DFT results

Cu2SiTe2Se [Cmc21]
functional: r2SCAN
vib. free energy (50 K): 28 meV per atom
vib. free energy (100 K): 23 meV per atom
vib. free energy (200 K): 0.0 meV per atom
vib. free energy (298 K): -33 meV per atom
vib. free energy (600 K): -179 meV per atom
vib. free energy (1000 K): -431 meV per atom